DFT results

compound	symmetry	case	theory	substitution energy [eV]
Sr2MgAu4Ge3	P-4m2	Ni substituting for Au (site 1 of 3), 1 in 16	r2SCAN meta-GGA	0.22